Calculated properties

Au4ZrHfMg2 (P4/mmm)
functional: r2SCAN meta-GGA
phonon-limited resistivity at 300 K: 26.7 μΩ cm

Ga2Cu4Pt5Ni (C2/m), pressure: 8 GPa
functional: MACE-MPA-0 (machine-learned potential)
remark: without LO-TO splitting
highest zone-center phonon: 245 cm⁻¹

ZnCdHf (P4/nmm), cell parameters taken from HfAgZn
functional: HSE06 hybrid DFT
density of states within about 0.2 eV of the Fermi level: 0.503 states/eV per atom

SrLaNi4 (F-43m)
functional: r2SCAN meta-GGA
formation energy: -0.09 eV per atom

KSc2NbO6 (C2/m)
functional: HSE06 hybrid DFT
calculated smallest direct gap: 4.950 eV

rhombohedral Ca3SiO5, (10-10) plane strained biaxially by -3.6%
functional: HSE06 hybrid DFT
calculated band gap: 4.74 eV

SnTlAlHgBr4 (Cm)
functional: SG4
calculated band gap: 0.46 eV

SnMgTe (F-43m)
functional: GGA-PBEsol
density of states within about 0.2 eV of the Fermi level: 0.486 states/eV per atom
mean Fermi velocity: 4.892 10⁵ m/s
Drude plasma energy (mean over directions): 3.253 eV
resistivity times mean free path, ρλ (mean over directions): 26.60 10⁻¹⁶ Ω m²

Al3BP3Sb (P3m1), pressure: 2 GPa
functional: r2SCAN meta-GGA
volume: 19.7 Å³ per atom

ZnNiPdLa (R3m)
functional: MS1
volume: 19.2 Å³ per atom

CuY2Mg (P4mm)
functional: r2SCAN meta-GGA
volume: 24.4 Å³ per atom

Lu3TeS2 (P-3m1), cell parameters taken from La3TeS2
functional: GGA-PBEsol
resistivity times mean free path, ρλ (along c): 21.60 10⁻¹⁶ Ω m²

Hg2CdBeTe4 (P-42m)
functional: revTPSS
volume: 31.7 Å³ per atom

CuSnO3 (Pmma)
functional: r2SCAN+D3(BJ)
volume: 11.5 Å³ per atom

Au2VZr5 (P-4m2)
functional: PET-OMat-S (machine-learned potential)
remark: not the ground state
bulk modulus: 114 GPa

AlIn2Hf3 (P4/mmm)
functional: GGA-PBEsol
volume: 20.0 Å³ per atom

AuK4Br2Cl (P2/m)
functional: optB88-vdW
remark: doubtful: it includes the strain energy of another functional's geometry
formation energy: -1.66 eV per atom

CdCs2GeS4 (I-4)
functional: MACE-MPA-0 (machine-learned potential)
shear modulus (Hill average): 8.62 GPa
Young's modulus (Hill average): 22.96 GPa
elastic constant C11: 49.17 GPa
elastic constant C12: 21.18 GPa
elastic constant C13: 15.26 GPa
elastic constant C33: 22.10 GPa

Ga4In2P3Sb3 (P3m1)
functional: r2SCAN meta-GGA
volume: 26.3 Å³ per atom

B2AsN (P-4m2), (001) plane strained biaxially by +1%
functional: DFT-LDA
remark: without LO-TO splitting
highest zone-center phonon: 840 cm⁻¹

Co4HfZrSi4 (Cmmm)
functional: r2SCAN meta-GGA
phonon-limited resistivity at 300 K: 12.5 μΩ cm

LaNiCuSi (P63mc), on the lattice of SrNiCuSi
functional: r2SCAN meta-GGA
phonon-limited resistivity at 300 K: 47.4 μΩ cm

NiYSiN (P4/nmm), cell parameters taken from LaNiSiN
functional: r2SCAN meta-GGA
resistivity from phonons at 300 K (in the basal plane): 31.64 μΩ cm
resistivity from phonons at 300 K (along c): 81.31 μΩ cm
electron-phonon coupling constant λ: 0.490
electrons' mean free path at 300 K: 4.369 nm

Y2N (R-3m)
functional: rVV10
density of states within about 0.2 eV of the Fermi level: 0.994 states/eV per atom